{"formula": "GaN(0001) with 75% of the surface Ga atoms terminated by OH and 25% by H2O, after adsorption of 7.6 HCl/nm²", "case": "1.05 nm² cell", "xc": "r2SCAN+rVV10", "remark": "a rebuilt layer, which a real surface needn't reach; from a provisional projection; the polar slab has an unscreened field; the starting surface has a lower form", "initial-state average ICOHP of the back bonds to Ga left unbroken, for surface N that gains 1 added H neighbors [eV]": -5.79, "bond-averaged ICOHP for intact back bonds from surface N with 1 added H to neighboring Ga, after modification [eV]": -5.64}